First-principles data

We ran HSE06-D3(BJ)//r2SCAN+rVV10 on the etch step (*O)SiF3 + NH3(g) → *OH + SiF3(NH2)(g) (NH3 breaking the last Si-O back bond; once the site has reacted with 1 HF) on α-quartz SiO$_2$(0001) surface with 9.7 geminal OH groups per nm² (1.44 nm² cell) (remark: not checked against measurements; a better way to the gas may need less) and found that its desorption energy of the gaseous product is 0.83 eV.